Task: estimate the LAK on r2SCAN geometries result for a Zn atom (bonded to 4 O; 3.74 Å from the defect) at an O vacancy (charge 0; the missing O was bonded to 2 In and 1 Ga; nearest metals In at 1.0 Å, In at 2.2 Å, Ga at 2.9 Å, Ga at 3.4 Å and Zn at 3.7 Å) in a-InGaZnO₄ (cooling rate 270 K/ps) (remark: such values missed their lab check; a learned potential made the glass; the structure isn't a minimum in HSE06).
Answer: QCC C_Q for Zn-67 16.0 MHz